Computed values

Task: estimate the rev-vdW-DF2 result for cyclo-CCHCH2CHCHCHCHCH adsorbed on Rh(100).
Answer: minimum adsorbate–surface C–Rh distance 2.07 angstrom and maximum C-C bond length within the adsorbate 1.54 angstrom